Simulation summary

r2SCAN gives HfTa2C2 (Immm) a cell volume per atom of 13.7 Å3/atom. MACE-MPA-0 (machine-learned potential) gives VNb2Ti (F-43m, cubic) a cell volume per atom of 16.7 Å3/atom. rVV10 predicts that ordered TiS0.5Se0.5Te (P3m1, trigonal) has a cell volume per atom of 24.6 Å3/atom. LDA gives Zn3CdMg2O6 (P3m1, trigonal) a cell volume per atom of 9.8 Å3/atom. PET-OMAD-S+D3(BJ) (machine-learned potential) gives TiMgN2 (R-3m, rhombohedral) a cell volume per atom of 9.4 Å3/atom. PBEsol gives Cu2ThSb2 (P-3m1) a cell volume per atom of 22.7 Å3/atom. r2SCAN predicts that CaLaSi2 (Amm2) has a cell volume per atom of 24.7 Å3/atom. r2SCAN+SOC predicts that AlCo (P213, cubic) has a cell volume per atom of 11.8 Å3/atom.